Computed values

beta-Si3N4 (P63/m), Mg on Si's site, charge -1, spin 1/2, about Cs symmetry, nucleus: N with 3 Si at 1.74 to 1.77 Å, 2.85 Å from the atom with the most spin, mean of 2 alike / HSE06 / principal component of A(¹⁴N) with the smallest absolute value: 1.06 MHz / intermediate-magnitude principal value of the ¹⁴N hyperfine tensor: 1.07 MHz / ¹⁴N HFC tensor principal value of greatest magnitude: 15.0 MHz / part of the ¹⁴N hyperfine constant a_iso due to core-electron spin polarization: -4.49 MHz
sinoite (N2OSi2), nitrogen-on-oxygen antisite defect, charge +1, spin 1, about Cs symmetry, nucleus: N with 3 Si at 1.69 to 1.74 Å, 2.79 Å from the atom with the most spin, mean of 2 alike / HSE06 (remark: HSE06, which gave the structure, may spread the hole too far) / principal component of A(¹⁴N) with the smallest absolute value: -0.80 MHz / intermediate-magnitude principal value of the ¹⁴N hyperfine tensor: -0.83 MHz / ¹⁴N HFC tensor principal value of greatest magnitude: 3.77 MHz / part of the ¹⁴N hyperfine constant a_iso due to core-electron spin polarization: -1.44 MHz
AlN, arsenic substituting for nitrogen, charge +2, spin 1, about Cs symmetry, nucleus: N with 4 Al at 1.85 to 1.90 Å, 3.02 Å from the atom with the most spin / HSE06 / principal component of A(¹⁴N) with the smallest absolute value: 1.60 MHz / intermediate-magnitude principal value of the ¹⁴N hyperfine tensor: 1.64 MHz / ¹⁴N HFC tensor principal value of greatest magnitude: 7.61 MHz / part of the ¹⁴N hyperfine constant a_iso due to core-electron spin polarization: -1.90 MHz
GaN, germanium-vacancy pair (Ge_Ga–V_Ga), charge +1, spin 3/2, about C1 symmetry, nucleus: N with 3 Ga at 1.92 to 1.94 Å, 3.6 Å from the atom with the most spin, mean of 2 alike / HSE06 (remark: the ground state is unsure) / principal component of A(¹⁴N) with the smallest absolute value: -1.03 MHz / intermediate-magnitude principal value of the ¹⁴N hyperfine tensor: -1.07 MHz / ¹⁴N HFC tensor principal value of greatest magnitude: 37.7 MHz / part of the ¹⁴N hyperfine constant a_iso due to core-electron spin polarization: -13.2 MHz